Calculated properties

- La4NiBe (Amm2), (013) surface: r2SCAN surface energy γ 0.83 J m-2
- SrTaN₂ (No. 166), (101̄4) surface plane: r2SCAN surface energy γ 0.75 J m-2
- BaTeI (No. 12), (201̄) surface plane: rev-vdW-DF2 surface energy γ 0.23 J m-2
- Th₃Pa (No. 221), (100) surface plane: PBE surface energy γ 1.30 J m-2
- Ce₂MoN₃ (No. 71), (001) surface plane: r²SCAN+rVV10 surface energy γ 1.75 J m-2
- CaAlTeI3 (P21/m), (001) surface: r²SCAN+rVV10 surface energy γ 0.12 J m-2
- AcS (No. 225), (100) surface plane: PBE surface energy γ 0.54 J m-2
- YBr₃ (No. 148), (0001) surface plane: r²SCAN+D4 surface energy γ 0.06 J m-2
- Sr₂LaCu₄ (No. 166), (0001) surface plane: PBE surface energy γ 0.26 J m-2
- Al₃IrO₆ (No. 146), (21̄1̄3) surface plane: r2SCAN (remark: may be polar) surface energy γ 2.07 J m-2
- CsPt4Ge4 (I4/m), (100) surface: PBE surface energy γ 0.53 J m-2
- ThAl₂ (No. 191), (101̄2) surface plane: PBE surface energy γ 1.47 J m-2
- Y2Ag (Pnma), (100) surface: r2SCAN surface energy γ 1.21 J m-2
- Be2C (Fm-3m), (111) surface: r²SCAN+rVV10 surface energy γ 1.74 J m-2
- ThS₂ (No. 225), (331) surface plane: r²SCAN+rVV10 surface energy γ 0.79 J m-2
- CsRbPtGe (No. 11), (210) surface plane: r²SCAN+rVV10 surface energy γ 0.36 J m-2
- Pt₃P₂ (No. 56), (130) surface plane: r2SCAN surface energy γ 1.11 J m-2
- NaHf₄P₅ (No. 166), (0001) surface plane, same orientation, cut at a different position: r2SCAN surface energy γ 0.94 J m-2
- CaRh₂Si₂ (No. 139), (001) surface plane: r2SCAN surface energy γ 1.30 J m-2
- Ti₃Pt₅ (No. 72), (011) surface plane: r2SCAN surface energy γ 2.02 J m-2
- L12 LiAl₃, (221) surface plane: r²SCAN+rVV10 surface energy γ 1.05 J m-2
- CsCl-type ZrIr, (211) surface plane: PBE (remark: perhaps lowered by a distortion) surface energy γ 1.42 J m-2
- KIr₃Ga₂ (No. 191), (112̄1) surface plane: r2SCAN surface energy γ 1.15 J m-2
- ilmenite TiSnO₃, (0001) surface plane: vdW-DF-cx surface energy γ 0.12 J m-2
- LaAgC (No. 12), (111) surface plane: r²SCAN+rVV10 (remark: perhaps lowered by a distortion) surface energy γ 0.68 J m-2
- MgCu2-type BaPd₂, (111) surface plane: PBE surface energy γ 0.72 J m-2
- BaNiSn₃ (No. 107), (112) surface plane, spin-paired calculation: r²SCAN+rVV10 surface energy γ 0.82 J m-2
- Ca₃Si₄ (No. 74), (001) surface plane: r2SCAN surface energy γ 0.54 J m-2
- Au₂Be (No. 140), (001) surface plane, same orientation, cut at a different position: PBE surface energy γ 0.93 J m-2
- Ca₄PbI₄ (No. 12), (101) surface plane: rev-vdW-DF2 surface energy γ 0.20 J m-2
- B2 CoGa, (221) surface plane: r2SCAN surface energy γ 1.84 J m-2
- ErPt (Cmcm), (112) surface: r2SCAN surface energy γ 1.36 J m-2